When Tl5At2Cl3 [#12] is calculated with r2SCAN+rVV10, the cell volume per atom is 37.0 A^3/atom. We ran DFT-r2SCAN on Mo2NiB2 [#127] and found that its real part of the dielectric constant at a wavelength of 633 nm is -0.42 and its ε_2 at 633 nm is 26. We ran r2SCAN+rVV10 on La4AsSe3 [I4/mmm] and found that its intraband plasma frequency is 4.75 eV, its r.m.s. Fermi speed is 7.21 ×10⁵ m/s, its λ × ρ_0 is 16.1 ×10⁻¹⁶ Ω m², its ħω_p,min is 4.50 eV, its highest plasma frequency ω_p in any direction is 4.87 eV and its ρλ product along the best axis is 15.2 ×10⁻¹⁶ Ω m². We ran DFT-r2SCAN on YSc5 [P-62m] and found that its B_0 is 53 GPa. When TbErNCl3 [#12] is calculated with r2SCAN+rVV10, the cell volume per atom is 21.9 A^3/atom. We ran DFT-r2SCAN on SrCo2Ga9 [#191] and found that its D(E_F) is 0.13 per eV per atom. When C8H8O14P2Sn4 [#14] is calculated with r2SCAN+rVV10, the elastic tensor component C11 is 40.5 GPa, the elastic tensor component C12 is 14.2 GPa, the elastic tensor component C13 is 10.0 GPa, the elastic tensor component C22 is 44.4 GPa, the elastic tensor component C23 is 9.4 GPa and the elastic tensor component C33 is 42.7 GPa. When YbPtIn4 [#63] is calculated with DFT-r2SCAN, the elastic tensor component C11 is 112 GPa, the elastic tensor component C12 is 38.6 GPa, the elastic tensor component C13 is 66.8 GPa, the elastic tensor component C22 is 144 GPa, the elastic tensor component C23 is 50.3 GPa and the elastic tensor component C33 is 85.1 GPa.